Within r2SCAN, the (11-20) surface of Al4N2PAs (P3m1, trigonal) (film thickness 7.0 Å) is found to have an IP of 5.28 eV. A freestanding sheet of 2H-cadmium diiodide (P-3m1, trigonal) (thickness of 3 layers) was studied in r2SCAN, where its IP equals 6.59 eV. Within r2SCAN, a freestanding sheet of TiS2 (titanium disulphide) (C2/m, monoclinic) (1 monolayer) is found to have an IP of 6.07 eV. Within HSE06, a neutral Se vacancy (site 1 of 5) in a sheet of TiSn4S5Se5 (30-atom cell) is found to have an IP of 5.99 eV. A sheet of SnB2O3F2 (P31m) (1 layer) was studied in mBEEF (remark: doubtful), where its IP equals 11.11 eV. The (10-11) surface of MgZn2N2 (P-3m1) (7.7 Å film) was studied in PBEsol+D3, where its IP equals 3.83 eV. The (100) surface of FrNaH2 (P4/nmm) (18.0 Å film) was studied in PBEsol, where its IP equals 3.62 eV. Within r²SCAN+SOC, the (11-20) surface of ThBaSb2 (R-3m, rhombohedral) (film thickness 11.5 Å) is found to have an IP of 3.45 eV. The (010) surface of La2NSeF (C2/m, monoclinic) (film thickness 8.1 Å) was studied in vdW-DF3-opt1, where its IP equals 4.15 eV. Within PBEsol, the (010) surface of HfTl2Se3 (P21/m, monoclinic) (film thickness 4.0 Å) is found to have an IP of 5.51 eV. Within PBEsol, the (311) surface of CaF2 (Fm-3m) (8.2 Å film) is found to have an IP of 7.05 eV. When CaF2 (Fm-3m) is measured, the ionisation energy is 11.96 eV (printed as work function, counted from valence band top). Within HISS, the (100) surface of CuGdO3 (Pnma, orthorhombic) (film thickness 12.5 Å) is found to have an IP of 7.29 eV. Within PBEsol, the (11-20) surface of Ba2H3I (P-3m1, trigonal) (film thickness 11.1 Å) is found to have an IP of 3.59 eV. Within HSE06, the (11-20) surface of TlAgO2 (R-3m, rhombohedral) (film thickness 12.0 Å) is found to have an IP of 5.78 eV. The (100) surface of BaMgBiF (P4/nmm) (9.3 Å film) was studied in PBEsol+D3, where its IP equals 2.86 eV. Within HSE06, a freestanding sheet of Ga4TeSeS2 (remark: doubtful) is found to have an IP of 6.07 eV. The (010) surface of CoScP (Pnma, orthorhombic) (film thickness 7.4 Å) was studied in HISS, where its IP equals 4.27 eV. The (100) surface of Al4GaN5 (I-4, tetragonal) (film thickness 13.9 Å) was studied in rSCAN, where its IP equals 5.97 eV. Within HSE06, the (11-20) surface of Cd3BeS2Te2 (R3m, rhombohedral) (film thickness 10.5 Å) is found to have an IP of 5.90 eV. Within r2SCAN, the (001) surface of Ge2Si3 (C2/c, monoclinic) (H-passivated thin film, t = 6.2 Å) is found to have an IP of 5.28 eV. The (100) surface of NbSrNO2 (I4cm, tetragonal) (film thickness 11.1 Å) was studied in vdW-DF2, where its IP equals 4.89 eV. Within HSE06, the (11-20) surface of In4P3As (P3m1, trigonal) (film thickness 6.3 Å) is found to have an IP of 5.81 eV. Within r2SCAN, a freestanding sheet of CoAuF6 (P-1, triclinic) (1 monolayer) is found to have an IP of 8.71 eV. The (010) surface of ScY2N3 (Immm, orthorhombic) (film thickness 4.8 Å) was studied in r2SCAN, where its IP equals 3.06 eV.